- non-crystalline HfO₂ with 6.7 surface OH groups per square nanometer, reaction O-H* + Hf(NO3)4 → O-Hf(NO3)3* + HNO3 at a full inhibitor layer of (dimethylamino)trimethylsilane (bound by SiMe3(NMe2) + H* → SiC3H9* + C2H7N; 2.5 per nm²), less one molecule per cell,, A = 1.19 nm², P = 10 Pa: transition-state theory on ωB97M-V//r2SCAN+rVV10 (remark: not checked against measurements; from a constrained structure, not a true saddle; one patch of a glass that a learned potential made; the true top may be higher; with estimated vibrations) E_a(from adsorbed state, 250 °C) in the Arrhenius rate law 1.60 eV, log k (base 10, k in s⁻¹) for the surface reaction from the adsorbed state at 250 °C -1.5, decadic logarithm of the reaction probability per incident molecule at 250 °C -0.4
- TiN (100), bare, reaction Mo(CO)6 → Mo(CO)5* + CO* at a full inhibitor layer of butanethiol (bound by BuSH → C4H9S* + ½ H2; 5.6 per nm²), less one molecule per cell,, in-plane cell area 1.78 nm²: r2SCAN+rVV10 (remark: not checked against measurements; a structure isn't fully relaxed; from a constrained structure, not a true saddle; the reference layer relaxed to a lower form) E_TS relative to the separated reactants 2.22 eV, activation barrier from the adsorbed state 2.62 eV, increase in TS energy caused by the inhibitor, relative to the uninhibited surface, each at its best site 3.30 eV